Calculated properties

a free-standing (101) film of 6 cation layers cut from tetragonal (P42/nmc) Hf0.5Zr0.5O2, indexed on a 3.6 × 3.6 × 5.2 Å cell, Hf and Zr in alternate planes, bare, doped with 1 Ta for Hf and 1 N for O per 45 Å² cell, dopants in the middle layers / r2SCAN+rVV10 (remark: not checked against measurements; the doped film is only metastable) / average effective coordination number of Ta 4.5 / average Ta bond length 1.965 Å / mean Ta Bader charge 2.85 e / mean N–cation coordination number 4 / average N bond length 2.160 Å / mean N Bader charge -1.61 e